First-principles data

1. Pb4Sn3Te7 [C2/m], uniaxial [100] strain of +3%: MACE-MPA-0 (machine-learned potential) volume 35.0 Å³/atom
2. Pt6ZnSn [P4/mmm]: MACE-MPA-0 (machine-learned potential) volume 15.9 Å³/atom
3. SnGe2S2O4 [P1]: SevenNet-l3i5 (machine-learned potential) volume 18.9 Å³/atom
4. Ga4Sb3P [P-43m]: r2SCAN+D3(BJ) computed smallest direct gap 0.543 eV
5. Cr4Mn3AgO12 [Im-3]: PBE+U lattice constant a 7.469 Å
6. ScAlAs2 [P3m1], at the lattice parameters of GaAlAs2: HSE06 hybrid DFT computed smallest direct gap 2.537 eV
7. TiV2NbO8 [Pm]: DFT (PBE) density of states within about 0.4 eV of the Fermi level 0.307 states/eV per atom, spin polarisation near the Fermi level 60.24 %, largest spin moment on one atom 1.296 μB
8. ordered Hf0.75Zr0.25Se2, two-dimensional crystal, uniaxial ε = +6% along the shortest lattice translation: DFT (PBEsol) electron affinity 5.05 eV